Calculated properties

Pd7Au2 (P-31m), neutral Au vacancy, 27-atom cell | r²SCAN | density of states N(E) averaged over approximately EF ± 0.4 eV: 1.441 states/eV per atom
ordered LaPt₂Sn₀.₅Si₁.₅ (C222), silicon-site gallium (Ga_Si) (5-fold site), 1 in 9 | MS-PBEl | density of states N(E) averaged over approximately EF ± 0.4 eV: 0.469 states/eV per atom
SrYIr₄ (F4̄3m), neutral yttrium on the iridium site (Y_Ir), 24-atom cell | AM05 | density of states N(E) averaged over approximately EF ± 0.4 eV: 0.734 states/eV per atom
ordered Ba₀.₇₅Ca₀.₂₅ (Fm3̄m) | r²SCAN | density of states N(E) averaged over approximately EF ± 0.4 eV: 1.433 states/eV per atom